Computed values

[PBEsol] normal spinel O4SnZn2 (Fd-3m, No. 227) (remark: doubtful: it includes the strain energy of another functional's geometry): enthalpy of formation = -1.5 eV/atom
[PET-OMat-S (machine-learned potential)] C4VZr3 (Pm-3m, No. 221): enthalpy of formation = -0.7 eV/atom
[LDA] Ti2Mo2C3Si (P63/mmc) (remark: doubtful: it includes the strain energy of another functional's geometry): enthalpy of formation = -0.5 eV/atom
[rSCAN] HfN2Zr (C2/m, No. 12), C2/m ordering, 50% unlike pairs (remark: doubtful: it includes the strain energy of another functional's geometry): enthalpy of formation = -2.0 eV/atom
[SevenNet-l3i5 (machine-learned potential)] KAs4O6Br (P6/mmm): enthalpy of formation = -1.3 eV/atom
[vdW-DF-cx] Li4O4Zr (Cmcm, No. 63) (remark: doubtful: it includes the strain energy of another functional's geometry): enthalpy of formation = -2.5 eV/atom [experiment: Li4O4Zr (phase not stated): formation enthalpy -2.73 eV/atom (single crystal, 298 K)]
[PBE+U] CuLiMnO2 (Pnma, No. 62): enthalpy of formation = -1.3 eV/atom
[MACE-MPA-0 (machine-learned potential)] MgSi2O4 (Imma): enthalpy of formation = -2.4 eV/atom
[PBE] S4Te4VW3 (P3m1, No. 156) (remark: doubtful: it includes the strain energy of another functional's geometry): enthalpy of formation = -0.4 eV/atom
[revTPSS] C3Ge4Si7 (R3m, No. 160) (remark: doubtful: it includes the strain energy of another functional's geometry): enthalpy of formation = 0.3 eV/atom
[SCAN] PtRhCo2 (R-3m) (remark: doubtful: it includes the strain energy of another functional's geometry): enthalpy of formation = 0.0 eV/atom
[PET-OMat-S (machine-learned potential)] Al3GaIn2P6 (Cm, No. 8): enthalpy of formation = -0.4 eV/atom
[r2SCAN+rVV10] Ga2Pb2Te5 (Cm, No. 8) (remark: doubtful: it includes the strain energy of another functional's geometry): enthalpy of formation = -0.3 eV/atom
[r2SCAN] Na2O6SnTe (R-3, No. 148) (remark: doubtful: it includes the strain energy of another functional's geometry): enthalpy of formation = -1.7 eV/atom
[PBE] GeHf2O8Ti (P-4m2, No. 115): enthalpy of formation = -2.7 eV/atom
[PBEsol] TaW3 (Fm-3m, No. 225): enthalpy of formation = -0.1 eV/atom